transition-state theory on HSE06-D3(BJ)//r2SCAN+rVV10 gives the reaction O-H* + Si2Cl6 → O-Si(SiCl3)Cl2* + HCl (first ligand exchange; SiCl3 = trichlorosilyl) on OH/H-terminated Ge(100)-(2×1), one of each per dimer, with all OH groups on the same side of the dimer row (1.28 nm² cell) (remark: r2SCAN+rVV10 missed its lab check on barriers; a barrierless path may exist; a lower path may exist) a log10 of the rate constant in s⁻¹ from the adsorbed state at 400 °C of 9.7. transition-state theory on RPBE//r2SCAN+rVV10 predicts that the reaction Ga(CH3)2* + H* → GaCH3* + CH4(g) (elimination from an adsorbed fragment; the group's CH3 leaves with the other site's H, and its Ga atom bonds to that site) at neighbouring atoms of two dimers in one row (Si-Ga(CH3)2 and Si-H) on otherwise hydrogen-covered, 2×1-reconstructed (001) surface of silicon (2.36 nm² cell) (remark: not checked against measurements) has a common logarithm of the barrier-crossing rate coefficient in s⁻¹ at 400 °C of -2.2, a common logarithm of the barrier-crossing rate coefficient in s⁻¹ at 600 °C of 1.1, a common logarithm of the barrier-crossing rate coefficient in s⁻¹ at 800 °C of 3.2 and a common logarithm of the barrier-crossing rate coefficient in s⁻¹ at 1000 °C of 4.6. transition-state theory on RPBE//r2SCAN+rVV10 predicts that the reaction O-H* + O-GeI3* → (O)2GeI2* + HI (later ligand exchange; following O-H* + GeI4 → O-GeI3* + HI; the grafted Ge is bonded to one O of the surface) on amorphous SiO$_{2}$ with 4.1 OH groups per square nanometer (1.45 nm² cell) (remark: r2SCAN+rVV10 missed its lab check on barriers; one patch of a glass that a learned potential made) has a base-10 logarithm of the barrier-crossing rate constant in s⁻¹ at 100 °C of -8.3, a base-10 logarithm of the barrier-crossing rate constant in s⁻¹ at 200 °C of -4.1, a base-10 logarithm of the barrier-crossing rate constant in s⁻¹ at 300 °C of -1.3 and a base-10 logarithm of the barrier-crossing rate constant in s⁻¹ at 400 °C of 0.6. transition-state theory on rev-vdW-DF2//r2SCAN+rVV10 predicts that the etch step *OH + *OH → *O + H2O(g) (H2O forming from OH and a neighbouring OH; once the site has reacted with 2 HF) on unterminated a-Al$_{2}$O$_{3}$ slab (at a site with one O that starts bonded to H at 0.97, Al at 1.86 and Al at 1.87 Å, whose 0.97 Å bond breaks, 1.11 nm² cell) (remark: not checked against measurements; one patch of a glass that a learned potential made; the initial surface may have a lower form; the products lie above the transition state) has a log₁₀[k(25 °C)/s⁻¹] for the barrier-crossing step of -11.6, a log₁₀[k(250 °C)/s⁻¹] for the barrier-crossing step of -1.0 and a log₁₀[k(600 °C)/s⁻¹] for the barrier-crossing step of 4.7. transition-state theory on HSE06-D3(BJ)//r2SCAN+rVV10 gives the etch step *Ga + *OH + HCl(g) → *Ga-Cl + H2O(g) (HCl turning OH into H2O) on GaAs(110), with one OH on each top Ga and one H on each top As (1.35 nm² cell) (remark: not checked against measurements; a higher saddle may lie on the way; the saddle covers only a later part of the step; the surface is metastable, as it has a lower form) a log10 of the first-order rate constant for the step from the initial state, in s⁻¹, at 25 °C of 10.8, a log10 of the first-order rate constant for the step from the initial state, in s⁻¹, at 250 °C of 11.6 and a log10 of the first-order rate constant for the step from the initial state, in s⁻¹, at 600 °C of 12.1. transition-state theory on HSE06-D3(BJ)//r2SCAN+rVV10 with a CCSD(T) cluster correction gives the reaction N-SiHCl2* + NH2 → N-SiCl2* + NH3 (hydrogen abstraction by a radical; following N-H* + SiHCl3 → N-SiHCl2* + HCl; the grafted Si is bonded to one NH of the surface) on (0001) face of β-Si$_{3}$N$_{4}$ bearing 6.0 NH$_{2}$ and 6.0 NH per 100 Å² (1.50 nm² cell) (remark: not checked against measurements) a log10 of the rate constant (s⁻¹) for reaction from the adsorbed state at 300 °C of 9.4. transition-state theory on HSE06-D3(BJ)//r2SCAN+rVV10 gives the reaction F* + H* → HF(g) (recombinative desorption) at an adatom and the nearest rest atom (Ge-F and Ge-H) on otherwise bare Si(111) (2×2) adatom surface (1.54 nm² cell) (remark: r2SCAN+rVV10 missed its lab check on barriers) a base-10 logarithm of the barrier-crossing rate constant in s⁻¹ at 400 °C of 0.1, a base-10 logarithm of the barrier-crossing rate constant in s⁻¹ at 600 °C of 3.2, a base-10 logarithm of the barrier-crossing rate constant in s⁻¹ at 800 °C of 5.1 and a base-10 logarithm of the barrier-crossing rate constant in s⁻¹ at 1000 °C of 6.4. transition-state theory on rev-vdW-DF2//r2SCAN+rVV10 predicts that the reaction W(CO)6 → W(CO)5* + CO* (dissociative adsorption) on bare Al(111) (1.10 nm² cell) (remark: r2SCAN+rVV10 missed its lab check on barriers) has a log10 of the rate constant in s⁻¹ from the adsorbed state at 300 °C of 9.2 and a log10 of the rate constant in s⁻¹ from the adsorbed state at 400 °C of 9.4. transition-state theory on RPBE//r2SCAN+rVV10 gives the reaction O-H* + AlMe2(OiPr) → O-AlMe(OiPr)* + CH4 (first ligand exchange) on hydroxylated monoclinic ZrO2(-111), with 2.3 terminal OH, 2.3 bridging OH and 2.3 H2O per nm² (1.33 nm² cell) (remark: r2SCAN+rVV10 missed its lab check on barriers; other bonds change too) a log10 of the rate constant in s⁻¹ from the adsorbed state at 100 °C of 4.7, a log10 of the rate constant in s⁻¹ from the adsorbed state at 200 °C of 6.5, a log10 of the rate constant in s⁻¹ from the adsorbed state at 300 °C of 7.6 and a log10 of the rate constant in s⁻¹ from the adsorbed state at 400 °C of 8.4.